With r2SCAN, we obtain for intermetallic Mg₂RhPt (space group #123) an atomic volume of 15.0 Å³ per atom.

Calculations on PbSeCl (space group C2/m) with r2SCAN+rVV10 yield an atomic volume of 29.5 Å³ per atom.

With r2SCAN+rVV10, we obtain for Rb₂PH (space group #62) an atomic volume of 33.2 Å³ per atom.

With r2SCAN+rVV10, we obtain for MnGa₂Te₃S (space group #1) an atomic volume of 28.6 Å³ per atom.

With r2SCAN+rVV10, we obtain for NpI₃Br (space group #63) an atomic volume of 42.9 Å³ per atom.

With r2SCAN, we obtain for NaCeO(PO4) (space group C2/c) an atomic volume of 14.5 Å³ per atom.

With r2SCAN+rVV10, we obtain for C₇H₁₉Cl₂N₃OPtS (space group #9) an atomic volume of 10.6 Å³ per atom.

Calculations on ordered AgGa₀.₂₅Al₀.₇₅ (space group #12) with r2SCAN yield an atomic volume of 16.6 Å³ per atom.